Simulation summary

compound & case & theory & remark & molecular adsorption energy (negative if bound) [eV] \\
\hline
amorphous SiO$_{2}$ film surface with an areal OH density of 4.1/nm² & bis(ethylcyclopentadienyl)ruthenium adsorbed on a full inhibitor layer of phenol (bound by phenol + OH* → C6H5O* + H2O; 4.1 per nm²), slab cell with a surface area of 1.45 nm² & optB88-vdW//r2SCAN+rVV10 & not checked against measurements; one patch of a glass that a learned potential made; the slab has a lower form & -1.16 \\